First-principles data

rev-vdW-DF2 predicts that Al(C2H5)3 adsorbed on Al/Co-terminated CoAl(110) precovered with 2.2 CH2CHCH2 per nm² (0.91 nm² cell) (remark: an adsorbed state may be short-lived) has a shortest bond from adsorbate Al to surface Co of 2.71 Å, a shortest bond from adsorbate Al to surface Al of 3.12 Å, a longest Al-C bond length within the adsorbate of 2.06 Å, a longest C-C bond length within the adsorbate of 1.54 Å and a C-H bond length within the adsorbate of 1.14 Å.